Computed values

r2SCAN on HSE06 geometries predicts that Al_Ga–Fe_Ga in wurtzite GaN (P6_3mc) (charge 0, spin 5/2, about C1 symmetry, nucleus: Ga with 4 N at 1.94 to 1.96 Å, 3.17 Å from the atom with the most spin) has a quadrupole coupling eQVzz/h of ⁶⁹Ga of 4.14 MHz and a net spin on the atom (in its Voronoi cell) of 0.009 electrons.